Calculated properties

Zr in place of one N atom in the top plane of the N-terminated ε-TaN(10-11) surface, Zr relaxes off the site | rev-vdW-DF2 (remark: this method missed its lab check on pure metals) | substitution energy (Zr taken from solid Zr, N returned to gaseous NH3 minus 3/2 H2): 2.58 eV
HfB2 (hafnium diboride) (space group No. 191), dissolved Ta, rich limits from the elemental reference phases or the onset of spontaneous vacancy formation, neglecting secondary compound phases | optB86b-vdW on r2SCAN geometries (remark: not checked against measurements; may not be converged with the cell's size; this route is in doubt) | equilibrium activation energy of diffusion as an interstitial, from its most stable site (Hf-rich): 15.00 eV | equilibrium activation energy of diffusion as an interstitial, from its most stable site (B-rich): 18.13 eV
near-interfacial As vacancy in the HfO2/InAs(001) heterostructure (In-terminated substrate), 1.9 Å into the InAs from interface 1, the upper cation-terminated (001) face of InAs against HfO2, at a site bonded to 4 In, Fermi level at the VBM of InAs, against grey As | DFT-r2SCAN (remark: one site in one model; includes a wider rearrangement of the stack; not checked against measurements) | formation energy (charge -2): 4.10 eV
a single Ta adatom on Ir(111) under 3% of biaxial tension | r2SCAN+rVV10 | distance to the nearest Ir atom (at its lowest site): 2.39 Å | height above the clean surface's outermost atom (at its lowest site): 1.67 Å | Bader charge (at its lowest site): 1.25 e | magnitude of its Hirshfeld spin moment (at its lowest site): 0.00 μB
W monomer at an A step (square microfacet) on Re(0001) | DFT-PBEsol (remark: the same calculation in r2SCAN+rVV10 missed its lab check on barriers) | hopping barrier on the upper terrace: 0.515 eV | hopping barrier along the step's foot: 0.889 eV | barrier for descending the step by a hop, from its upper edge: 1.464 eV | Ehrlich-Schwoebel barrier by a hop (descent saddle less terrace saddle): 1.052 eV | barrier for descending the step by exchange, from its upper edge: 0.682 eV | Ehrlich-Schwoebel barrier by exchange (descent saddle less terrace saddle): 0.270 eV
first transition state in HfO2 etching by aqueous HF with H3O⁺, modeled as Hf-O bond breaking in the Hf(OH)F2-OHf(OH)3 cluster, 3 further explicit waters, etchant at 1 mol/L, its parts already together, a path on which the metal first binds the new group; at this point: Hf-F forms | ωB97M-V/SMD//B3LYP-D4 (remark: a structure keeps a stray imaginary mode) | Hf-O Wiberg bond order (bond to the leaving group): 0.92 | intrinsic atomic orbital charge on the central Hf: 1.82 e | intrinsic atomic orbital charge on the leaving O: -0.81 e | Hf-F Wiberg bond order (forming bond): 0.12
gaseous SnMe(OMe)3, name: trimethoxo(methyl)tin | G0W0@ωB97X-D3(BJ)//ωB97X-D3(BJ) (remark: not checked against measurements) | binding energy of occupied level 8 (counted from the highest, with levels of like energy grouped): 15.8 eV | binding energy of occupied level 9 (counted from the highest, with levels of like energy grouped): 17.3 eV | binding energy of occupied level 10 (counted from the highest, with levels of like energy grouped): 21.9 eV | binding energy of occupied level 11 (counted from the highest, with levels of like energy grouped): 23.1 eV | binding energy of occupied level 12 (counted from the highest, with levels of like energy grouped): 30.1 eV
O-enriched TiN(001)/monoclinic ZrO2(010)/TiN(001) heterostructure (O excess of 5.5 nm⁻²), Ti atom (bonded to 1 O at 1.83 Å, 4 N at 1.95 to 2.23 Å and 1 F at 2.36 Å; bonded to the added F; in the electrode's outer plane) at F on N's site (in the electrode's outer plane) in a stack | r2SCAN ΔSCF (remark: atoms' shifts narrowly missed their lab check; one small model of the interface) | core-level Ti 2p binding-energy shift (relative to the same atom without the defect): -0.23 eV